HSE06 with spin–orbit coupling run on In0.5625Ga0.4375As0.9375P0.0625/In0.5Al0.5As on InP(001) finished: conduction band offset ΔE_c (positive if lower in In0.5625Ga0.4375As0.9375P0.0625) = 0.521 eV, valence band offset ΔE_v (positive if lower in In0.5Al0.5As) = 0.249 eV, calculated band gap of In0.5625Ga0.4375As0.9375P0.0625 = 0.659 eV, calculated band gap of In0.5Al0.5As = 1.43 eV